PET-OMat-S (machine-learned potential) predicts that a (110) slab of CsCl-type PdAl (6.5 Å film) has a surface energy of 1.08 J/m². PBEsol gives the (11-20) surface of PbSnSTe [R3m] (4.3 Å film) a surface energy of 0.23 J/m². r2SCAN predicts that a (001) slab of W2MoSi6 [#21] (19.8 Å film) has a surface energy of 2.09 J/m². revPBE predicts that the (001) surface of C49 TiSi2 [Cmcm] (7.1 Å film) (remark: doubtful: it includes the strain energy of another functional's geometry) has a surface energy of 1.47 J/m².